Calculated properties

Cu (111) bonded to MgO (110) by r2SCAN+rVV10 with HSE06 band edges → n-type Schottky barrier height 3.02 eV
Sb(0001) on CaF2(111) (fluorite structure) by r2SCAN+rVV10 with HSE06 band edges → n-type Schottky barrier height 4.18 eV
Pt (001) bonded to TeO2 (101) by r2SCAN+rVV10 with HSE06 band edges → n-type Schottky barrier height 2.12 eV
orthorhombic YSi (010)/cubic BN (110) by r2SCAN+rVV10 with HSE06 band edges (remark: this method failed a lab check: a barrier's change between two metals on one substrate) → n-type Schottky barrier height 2.18 eV, p-type Schottky barrier height 3.62 eV
tetragonal CuAl2 (110)/monoclinic Y2SiO5 (11-1) by r2SCAN+rVV10 with HSE06 band edges (remark: this method failed a lab check: a barrier's change between two metals on one substrate) → n-type Schottky barrier height 1.98 eV, p-type Schottky barrier height 4.58 eV
monoclinic Ni3Sn4 (100)/tetragonal WO3 (001) by r2SCAN+rVV10 with HSE06 band edges (remark: this method failed a lab check: a barrier's change between two metals on one substrate) → n-type Schottky barrier height -0.675 eV, p-type Schottky barrier height 2.34 eV
Fm-3m NbN(100) on Cmcm CaSO4(010) by r2SCAN+rVV10 with HSE06 band edges (remark: this method failed a lab check: a barrier's change between two metals on one substrate) → n-type Schottky barrier height 2.17 eV, p-type Schottky barrier height 6.05 eV
Y3Ge5 on Si(111) by r2SCAN with HSE06 band edges → n-type Schottky barrier height 0.162 eV, p-type Schottky barrier height 0.957 eV
Pm-3m RuAl(110) on P63mc AlN(11-20), fit 2 by r2SCAN+rVV10 with HSE06 band edges (remark: this method failed a lab check: a barrier's change between two metals on one substrate) → n-type Schottky barrier height 3.02 eV, p-type Schottky barrier height 2.62 eV
interface between MoSi2 and GaAs (001) by r2SCAN with HSE06 band edges (remark: this method failed a lab check: a barrier's change between two contacts on one III–V crystal; this method failed a lab check: a barrier's change between two nitrides or other such compounds on Si or Ge) → n-type Schottky barrier height 0.719 eV, p-type Schottky barrier height 0.506 eV
P-3m1 TiTe2(0001) on P42/m La2Pd2O5(100) by r2SCAN+rVV10 with HSE06 band edges (remark: this method failed a lab check: a barrier's change between two metals on one substrate) → n-type Schottky barrier height 0.809 eV, p-type Schottky barrier height 2.05 eV
tetragonal YSi2 (103)/tetragonal LaCuOSe (101), fit 2 by r2SCAN+rVV10 with HSE06 band edges (remark: this method failed a lab check: a barrier's change between two metals on one substrate) → n-type Schottky barrier height 1.62 eV, p-type Schottky barrier height 1.00 eV
cubic Pt (111)/monoclinic SrBi2O4 (100) by r2SCAN+rVV10 with HSE06 band edges (remark: this method failed a lab check: a barrier's change between two metals on one substrate) → n-type Schottky barrier height 1.67 eV, p-type Schottky barrier height 1.86 eV
cubic Al (100)/tetragonal CuPN2 (110), fit 3 by r2SCAN+rVV10 with HSE06 band edges (remark: this method failed a lab check: a barrier's change between two metals on one substrate) → n-type Schottky barrier height 1.79 eV, p-type Schottky barrier height 1.50 eV
cubic Nb (110)/SiO2 (100) [I-42d] by r2SCAN+rVV10 with HSE06 band edges (remark: this method failed a lab check: a barrier's change between two metals on one substrate) → n-type Schottky barrier height 2.70 eV, p-type Schottky barrier height 5.13 eV
Mo (110) bonded to MgTiO3 (0001) by r2SCAN+rVV10 with HSE06 band edges → n-type Schottky barrier height 0.521 eV
cubic ZrIr3 (111)/orthorhombic PtF4 (100) by r2SCAN+rVV10 with HSE06 band edges (remark: this method failed a lab check: a barrier's change between two metals on one substrate) → n-type Schottky barrier height 1.30 eV, p-type Schottky barrier height 2.00 eV
hexagonal TiB2 (10-12)/tetragonal MgSb2O6 (001) by r2SCAN+rVV10 with HSE06 band edges (remark: this method failed a lab check: a barrier's change between two metals on one substrate) → n-type Schottky barrier height -0.0498 eV, p-type Schottky barrier height 3.32 eV
Mo (110) bonded to LiF (110) by r2SCAN+rVV10 with HSE06 band edges → n-type Schottky barrier height 5.15 eV
interface between Cr and BP (110) by r2SCAN with HSE06 band edges (remark: this method failed a lab check: a barrier's change between two contacts on one III–V crystal; this method failed a lab check: a barrier's change between two nitrides or other such compounds on Si or Ge) → n-type Schottky barrier height 0.980 eV, p-type Schottky barrier height 0.967 eV
orthorhombic Co2Si (101)/cubic Dy2O3 (110) by r2SCAN+rVV10 with HSE06 band edges (remark: this method failed a lab check: a barrier's change between two metals on one substrate; 4f levels left out) → n-type Schottky barrier height 1.93 eV, p-type Schottky barrier height 3.56 eV
hexagonal Be (0001)/tetragonal GeO2 (100) by r2SCAN+rVV10 with HSE06 band edges (remark: this method failed a lab check: a barrier's change between two metals on one substrate) → n-type Schottky barrier height -0.158 eV, p-type Schottky barrier height 3.91 eV
cubic VN (100)/monoclinic Ta2O5 (100) by r2SCAN+rVV10 with HSE06 band edges (remark: this method failed a lab check: a barrier's change between two metals on one substrate) → n-type Schottky barrier height 0.432 eV, p-type Schottky barrier height 4.25 eV
cubic Ti3AlN (100)/cubic SrO (100) by r2SCAN+rVV10 with HSE06 band edges (remark: this method failed a lab check: a barrier's change between two metals on one substrate) → n-type Schottky barrier height 0.614 eV, p-type Schottky barrier height 4.16 eV
Im-3m Nb(100) on P4/nmm NdOBr(001) by r2SCAN+rVV10 with HSE06 band edges (remark: this method failed a lab check: a barrier's change between two metals on one substrate; 4f levels left out) → n-type Schottky barrier height 1.22 eV, p-type Schottky barrier height 4.27 eV
P-3m1 PdTe2(0001) on Pnma YScO3(110) by r2SCAN+rVV10 with HSE06 band edges (remark: this method failed a lab check: a barrier's change between two metals on one substrate) → n-type Schottky barrier height 3.75 eV, p-type Schottky barrier height 2.56 eV
cubic TiW (110) [bcc (110)]/tetragonal Cu2HgGeS4 (110) by r2SCAN+rVV10 with HSE06 band edges (remark: this method failed a lab check: a barrier's change between two metals on one substrate) → n-type Schottky barrier height 0.266 eV, p-type Schottky barrier height 0.817 eV
interface between Mo3Ge and Ge (111) by r2SCAN with HSE06 band edges → n-type Schottky barrier height 0.761 eV, p-type Schottky barrier height -0.108 eV
cubic Rh (110)/orthorhombic YAlO3 (001) by r2SCAN+rVV10 with HSE06 band edges (remark: this method failed a lab check: a barrier's change between two metals on one substrate) → n-type Schottky barrier height 4.42 eV, p-type Schottky barrier height 2.94 eV
Cu(111) on Ta2O5(100) (B-type pentoxide structure) by r2SCAN+rVV10 with HSE06 band edges → n-type Schottky barrier height 0.592 eV
Cmcm CrB(021) on P63/mmc BaNiO3(10-10) by r2SCAN+rVV10 with HSE06 band edges (remark: this method failed a lab check: a barrier's change between two metals on one substrate) → n-type Schottky barrier height 0.410 eV, p-type Schottky barrier height 2.79 eV
cubic YPt3 (111)/SiO2 (101) [I-42d] by r2SCAN+rVV10 with HSE06 band edges (remark: this method failed a lab check: a barrier's change between two metals on one substrate) → n-type Schottky barrier height 3.12 eV, p-type Schottky barrier height 4.70 eV